First-principles data

1. 4H-carborundum, tungsten substituting for silicon (W_Si), 4H host, defect of charge +2 at the Si site having 4 C atoms between 1.88 and 1.89 Å away: r2SCAN meta-GGA (remark: such values missed their lab check) initial-state C 1s core-level binding energy shift relative to the pristine crystal, averaged over 3 atoms at 2.0 Å from the defect center (lower value of 2 inequivalent site types at that distance) 1.45 eV, initial-state ΔEB(C 1s) w.r.t. perfect crystal (one atom at r = 2.0 Å from defect center, higher-valued of 2 site types at this r) 1.52 eV, initial-state shift in C 1s core-electron binding energy (ΔCEBE) from its perfect-crystal value, for a single atom 3.1 Å from the defect center 1.00 eV